First-principles data

Formula & Symmetry & System & Theory & Result \\
\hline
Ga7P4As2Sb & Cm & - & vdW-DF2 & calculated gap between filled and empty levels 0.000 eV \\
VMoO5 & P4/n & In substituting for V, 1 in 4 & HISS & calculated gap between filled and empty levels 2.922 eV; net spin moment of the cell 2 μB; largest spin moment on one atom 0.785 μB \\
Ga7AlSe5S3 & P3m1 & substitutional germanium on the gallium site (site 4 of 7), 1 in 21 & r2SCAN0 & calculated gap between filled and empty levels 0.999 eV; largest spin moment on one atom 0.180 μB \\
zinc-blende InAs & - & substitutional ruthenium on the indium site, 1 in 16 & DFT (PBEsol) & calculated gap between filled and empty levels 0.000 eV \\